crystal & symmetry & system & functional & remark & result & experiment \\
\hline
SiGe$_2$N$_4$ & P2$_1$/m & (010) biaxial strain, ε = +1% & DFT (LDA) & - & theoretical smallest direct gap 2.900 eV & - \\
Tl$_2$TeCl$_6$ & Fm$\bar{3}$m & - & DFT (LDA) & - & lattice constant a 9.744 Å; density 5.378 g/cm³; mean distance to the nearest neighbour 2.723 Å; shortest distance from Te to its first shell of neighbours 2.517 Å; longest distance from Te to its first shell of neighbours 2.517 Å & a = 10.13 Å (K2PtCl6 type (J1_1)) \\
K$_2$LiAs & P6$_3$/mmc & - & DFT (PBEsol) & - & theoretical band gap 0.4 eV & - \\
CaCu5-type lanthanum pentanickel & P6/mmm & (0001) biaxial strain, ε = -1.6% & DFT (PBEsol) & - & density of states within about 0.2 eV of the Fermi level 0.967 states/eV per atom; spin polarisation near the Fermi level -29.62 %; largest spin moment on one atom 0.354 μB; energy relative to the unstrained cell 6.857 meV/atom; mean in-plane stress, positive in tension -4.846 GPa & - \\
B2 AuZn & Pm$\bar{3}$m & P = 5 GPa & DFT (PBEsol) & - & lattice constant a 3.096 Å; density 14.68 g/cm³; mean distance to the nearest neighbour 2.681 Å; shortest distance from Au to its first shell of neighbours 2.681 Å; longest distance from Au to its first shell of neighbours 2.681 Å; change in volume -3.167 % & AuZn (CsCl type (B2), Pm-3m) at ambient pressure: a = 3.152 Å \\
Heusler TiFe2Sn & Fm-3m & +2.25% shear strain between [001] and [110] & DFT (LDA) & - & energy relative to the unstrained cell 2.440 meV/atom; shear stress 2.701 GPa & - \\
Ag2CuSn & P21/m & -1.2% biaxial strain in the (001) plane & DFT (LDA) & doubtful: the k-mesh, or the interpolation on it, may be too coarse & density of states within about 0.2 eV of the Fermi level 0.258 states/eV per atom & - \\
CrI$_2$O$_7$ & Cmcm & - & PBE+U & - & volume 16 Å³/atom & - \\